Q: What does PET-MAD-S 1.6 (machine-learned potential) give for Ga<sub>3</sub>AlPBi<sub>3</sub> (Pmm2)?
A: The bulk modulus B is 48 GPa.

Q: What does DFT (LDA) give for CsAcS<sub>2</sub> (P6<sub>3</sub>/mmc)?
A: The bulk modulus B is 41 GPa.

Q: What does DFT-PBEsol give for K<sub>2</sub>Sn<sub>2</sub>TeSe<sub>5</sub> (P1) (remark: doubtful: it relaxed to a cell whose proportions differ from the given one's by over 8%)?
A: The bulk modulus B is 13 GPa.

Task: estimate the PET-OMat-S (machine-learned potential) result for CoPtAl<sub>2</sub> (Pmc2<sub>1</sub>).
Answer: bulk modulus B 149 GPa

Q: What does MACE-MPA-0 (machine-learned potential) give for Ca<sub>4</sub>YScSe<sub>6</sub> (C2/m)?
A: The bulk modulus B is 56 GPa.

Task: estimate the PET-MAD-S 1.6 (machine-learned potential) result for LiAgCl<sub>2</sub> (P-4m2).
Answer: bulk modulus B 30 GPa

Task: estimate the PET-MAD-S 1.6 (machine-learned potential) result for KAgSbCl<sub>6</sub> (C2).
Answer: bulk modulus B 16 GPa

Q: What does DFT-PBEsol give for BaAg3Si (I4mm)?
A: The bulk modulus B is 68 GPa.

Q: What does DFT-HSE06 give for NbMnFeSn (F-43m)?
A: The bulk modulus B is 225 GPa.

Q: What does DFT-PBEsol give for Ga<sub>2</sub>SiTe (I-42d)?
A: The bulk modulus B is 56 GPa.

Task: estimate the PET-OMAD-S (machine-learned potential) result for ZnLaAg<sub>2</sub> (R-3m).
Answer: bulk modulus B 63 GPa

Q: What does MACE-MPA-0 (machine-learned potential) give for Pb<sub>2</sub>ZnSn<sub>3</sub>Se<sub>6</sub> (C2/m)?
A: The bulk modulus B is 33 GPa.

Q: What does DFT-HSE06 give for La<sub>2</sub>TeS (P6<sub>3</sub>/mmc)?
A: The bulk modulus B is 70 GPa.

Q: What does DFT-PBEsol give for Ba<sub>3</sub>La<sub>4</sub>Se<sub>9</sub> (R3)?
A: The bulk modulus B is 44 GPa.

Task: estimate the MACE-MPA-0 (machine-learned potential) result for Hf4InAl (P-6m2).
Answer: bulk modulus B 116 GPa

Task: estimate the PET-MAD-S 1.6 (machine-learned potential) result for Cu<sub>2</sub>HgSiS<sub>4</sub> (I-42m).
Answer: bulk modulus B 74 GPa

Q: What does DFT-PBEsol give for Fe6AlGaSi4 (I4/mmm)?
A: The bulk modulus B is 240 GPa.

Q: What does DFT-PBEsol give for AgCd<sub>2</sub>GaSe<sub>4</sub> (I-4)?
A: The bulk modulus B is 56 GPa.

Q: What does DFT-HSE06 give for LaSiAl<sub>3</sub> (I4mm)?
A: The bulk modulus B is 80 GPa.

Task: estimate the DFT-PBEsol result for WTi3Si3Ge (Pm).
Answer: bulk modulus B 161 GPa

Task: estimate the DFT-r2SCAN result for CrCoSe<sub>2</sub> (P-31m) (remark: doubtful).
Answer: bulk modulus B 99 GPa

Q: What does SevenNet-0 (machine-learned potential) give for Hf<sub>5</sub>Co<sub>3</sub> (P4/mmm)?
A: The bulk modulus B is 135 GPa.

Q: What does DFT-PBEsol give for Ag4Al (Immm)?
A: The bulk modulus B is 117 GPa.

Task: estimate the SevenNet-0 (machine-learned potential) result for CsRhF<sub>6</sub> (R-3).
Answer: bulk modulus B 12 GPa